Calculated properties

La4Pd3Rh [P-1], +2% biaxial strain in the (001) plane / MACE-MPA-0 (machine-learned potential) / volume 26 Å³ per atom
V2Cr2C3 [C2/m], +1% biaxial strain in the (001) plane / MACE-MPA-0 (machine-learned potential) / volume 10 Å³ per atom
monoclinic CIn3NP2Si [Pm] / r²SCAN / volume 18 Å³ per atom
tetragonal Ni9PdSn2 [P4/mmm] / MACE-MPA-0 (machine-learned potential) / volume 13 Å³ per atom
rhombohedral Al7Hg2Y3 [R-3m] / vdW-DF2 / volume 22 Å³ per atom
triclinic C8H26Al2N4 [P-1] / r2SCAN+D3(BJ) / volume 8 Å³ per atom
monoclinic Cu2GeHgSeTe3 [Cm], (001) in-plane biaxial strain of -2.4% / r²SCAN / volume 27 Å³ per atom
trigonal CN4Ru2Ta3 [P3m1] / GGA-PBEsol / volume 10 Å³ per atom
K2NiH4 [I4/mmm] / AM05 / volume 13 Å³ per atom
Sc5In4Sn [P4/mmm] / PET-OMAD-S (machine-learned potential) / volume 22 Å³ per atom
MgZn4STe4 [I-4m2] / SevenNet-0 (machine-learned potential) / volume 28 Å³ per atom
tetragonal CaFeP2Ru [I-4m2] / GGA-PBEsol / volume 15 Å³ per atom
rhombohedral NiRh3 [R-3m] / MACE-MPA-0 (machine-learned potential) / volume 14 Å³ per atom
monoclinic Ba2Bi3Na8Sb [Pm] / PET-MAD-S 1.6 (machine-learned potential) / volume 32 Å³ per atom
Al2C3Ti5 MAX phase, +1% uniaxial strain parallel to [11-20] / GGA-PBEsol / volume 13 Å³ per atom
orthorhombic MoRh [Cmmm] / GGA-PBEsol / volume 14 Å³ per atom
orthorhombic Au2Bi3In [Amm2] / r²SCAN / volume 26 Å³ per atom
triclinic AlIn3ScTe6Y [P1] / GGA-PBEsol / volume 30 Å³ per atom
Y5O7 [C2/m], +4.5% uniaxial strain along [010] / r²SCAN / volume 14 Å³ per atom
monoclinic STeTl [P21/c] / GGA-PBEsol / volume 28 Å³ per atom
trigonal S2Sc2Se3Zn2 [P-3m1] / SCAN+rVV10 / volume 23 Å³ per atom
tetragonal Cl5MnNa3 [I4/mcm] / HISS / volume 24 Å³ per atom
rhombohedral Cu4Pt3 [R3m], (0001) in-plane biaxial strain of +1% / GGA-PBEsol / volume 13 Å³ per atom
monoclinic CGe10Si [Cm], at 4 gigapascals / GGA-PBEsol / volume 20 Å³ per atom
trigonal CoIn3Ir2 [P-3m1] / PET-OMat-S (machine-learned potential) / volume 17 Å³ per atom
monoclinic ordered Sn0.875Si0.125 [Cm] / r²SCAN / volume 33 Å³ per atom
rhombohedral Au2Mg2Sn2Sr [R-3m] / r²SCAN / volume 24 Å³ per atom
tetragonal Ge2NiSeTe2 [I4/mmm] / PET-OMat-S (machine-learned potential) (remark: not the ground state) / volume 23 Å³ per atom
C52H46S4 [P-1] / HSE06+D3 / volume 11 Å³ per atom
orthorhombic ordered Ti0.75Hf0.25C [Cmmm], (001) in-plane biaxial strain of -3% / r²SCAN / volume 10 Å³ per atom
trigonal HgMgS3Zn [P3m1] / GGA-PBEsol / volume 22 Å³ per atom
orthorhombic AlCuPt [Imma], at 5 gigapascals / PET-OMat-S (machine-learned potential) / volume 13 Å³ per atom